Computed values

We ran transition-state theory on ωB97M-V//r2SCAN+rVV10 on SiHCl3 adsorbed on hydrogen-terminated silicon (110) surface with one H atom on each topmost Si (1.25 nm² surface unit cell, gas-phase pressure of 10 Pa) (remark: not checked against measurements) and found that its base-10 logarithm of the equilibrium fractional coverage of the intact adsorbate at 250 °C, without reactions is -9.2.
When the gas-phase dissociative electron attachment e⁻ + NsBu2 → CH3CH2CH(CH3)NC(CH3)CH2CH3 + H⁻ (parent molecule: di-sec-butylaminyl radical) is calculated with CCSD(T)//ωB97X-D3(BJ) (remark: not checked against measurements), the thermochemical onset at 0 K is 0.47 eV.
We ran PBE0-D3(BJ)//ωB97X-D3(BJ) on gas-phase negative ion formation via e⁻ + PO<sub>2</sub>(OH) → PO(OH)⁻ + O (remark: not checked against measurements) and found that its thermochemical onset at 0 K is 4.48 eV.
We ran binary-encounter-Bethe (BEB) theory on Hartree-Fock orbitals with an ωB97M-V threshold on gaseous Cu(acac) (name: (acetylacetonato)copper) (remark: not checked against measurements; its ionization threshold is unsure; Hartree-Fock's electronic state may differ from DFT's) and found that its peak electron-impact total ionization cross section (TICS) is 16.3 Å² and its peak position of the electron-impact ionization cross section is 94 eV.